DFT results

With rev-vdW-DF2, we obtain for NiAlCl6 (space group C2/m) (+1.5% biaxial strain in the (100) plane) a net moment of 0.12 μB/atom.
With HSE06 hybrid DFT, we obtain for γ-TeO₂ a computed band gap of 4.25 eV. In the lab, TeO2 (amorphous) shows an optical gap of 3.44 eV.
Calculations on Zr₃CdO (space group Cmcm, orthorhombic) (at the lattice parameters of MgZr₃O) with HSE06 hybrid DFT yield a computed band gap of 0.00 eV.
With optB86b-vdW, we obtain for Ag₃Pt (space group Pm-3m, cubic) a density of states within about 0.2 eV of the Fermi level of 0.283 states/eV per atom and a mean Fermi velocity of 8.506 10⁵ m/s.
With r2SCAN meta-GGA, we obtain for Ti₂FeSi₂ (space group C2/m, monoclinic) (biaxial ε_∥ = -2%, (001) plane) a lattice constant a of 9.136 Å, a lattice constant b of 3.694 Å, a lattice constant c of 8.960 Å, a density of 5.128 g/cm³, a mean distance to the nearest neighbour of 2.352 Å and a shortest distance from Fe to its first shell of neighbours of 2.165 Å.
Calculations on Ni2Co7 (space group Immm) (+1% biaxial strain in the (100) plane) with r2SCAN meta-GGA yield a volume of 10.9 Å³/atom.
With PET-MAD-S 1.6 (machine-learned potential), we obtain for Zn₂BaRb₂S₄ (space group P-1, triclinic) (P-1 atomic arrangement with 25% mixed pairs) an energy relative to the C2/m order of 57.81 meV/atom.
With DFT-LDA, we obtain for AlGa₅N₃Sb₃ (space group Cm, monoclinic) a density of states within about 0.4 eV of the Fermi level of 0.213 states/eV per atom.
Calculations on L12 Cu₃Pd (space group Pm-3m, cubic) (uniaxial strain ε = +0.75% along [110]) with PET-OMat-S (machine-learned potential) yield an energy relative to the unstrained cell of 0.337 meV/atom and a uniaxial stress, positive in tension of 1.117 GPa.
With r2SCAN meta-GGA, we obtain for In₂GeS₄ (space group I-4m2, tetragonal) (external pressure of 8 GPa) a change in volume of -9.685 %.
With DFT (PBEsol), we obtain for WCuSe₄ (space group P2/c, monoclinic) (remark: without LO-TO splitting) a top optical phonon of 244 cm-1.
With DFT (PBEsol), we obtain for Ga₂Hg₂Sr (space group P4/nmm, tetragonal) (biaxial ε_∥ = -2%, (110) plane) a volume of 22.8 Å³/atom.
Calculations on ZnSnMg₂O₄ (space group P2/m, monoclinic) (external pressure of 4 GPa) with HSE06 hybrid DFT yield a lattice constant a of 5.432 Å, a lattice constant b of 3.050 Å, a lattice constant c of 5.747 Å, a density of 5.562 g/cm³, a mean distance to the nearest neighbour of 2.115 Å and a shortest distance from Zn to its first shell of neighbours of 2.133 Å.
Calculations on Ti₂Ca₂As₂OCl₂ (space group I4/mmm, tetragonal) (biaxial ε_∥ = +0.75%, (001) plane) with DFT (PBEsol) yield a lattice constant a of 4.158 Å, a lattice constant c of 19.52 Å, a density of 4.061 g/cm³, a mean distance to the nearest neighbour of 2.502 Å, a shortest distance from As to its first shell of neighbours of 2.715 Å and a longest distance from As to its first shell of neighbours of 2.715 Å.
Calculations on Rh₂La₂MgLiSi₄ (space group C222, orthorhombic) with TM yield a computed band gap of 0.00 eV.
Calculations on ordered Ga₀.₄Sc₀.₆N (space group C2/m, monoclinic) with DFT (PBEsol) yield a volume of 10.5 Å³/atom.